Calculated properties

## GaTaC2 in R3m, (11-20) surface, 3.4 Å film
PBE0@PBE results
ionization energy: 4.97 eV

## half-Heusler GdPtBi, Sn replacing Bi (SnBi), site fraction 1/8
PBEsol results
remark: doubtful
total magnetic moment per cell: 56.33 Bohr magnetons
maximum site-projected spin moment: 6.824 Bohr magnetons

## HgZn3S4 in Cm, (010) surface, 7.9 Å film
PBEsol+D3(BJ) results
EA: 3.75 eV

## Ta2BP, (11-20) film, about 8 Å thick (on the ordered crystal's own axes)
PBEsol results
a-axis lattice constant: 5.773 Å
unit-cell edge length b: 6.073 Å
average distance from each atom to its closest neighbor: 2.269 Å
separation of the outermost nuclei along the surface normal: 7.255 Å